V_Ge near the SiO₂/Si₀.₂₅Ge₀.₇₅(001) interface (Si₀.₂₅Ge₀.₇₅ strain-relaxed), 3.3 Å from interface 2 on the Si₀.₂₅Ge₀.₇₅ side, at a site with 3 Ge and 1 Si nearest neighbours by TASK (remark: one site in one model; a metastable level in HSE06; the defect moves or rebonds away from this site; its rebonding leaves an atom further out short of a bond; not converged with the cell's size; the same calculation in HSE06 missed its lab check) -> -3/-4 CTL relative to the Si₀.₂₅Ge₀.₇₅ VBM 0.59 eV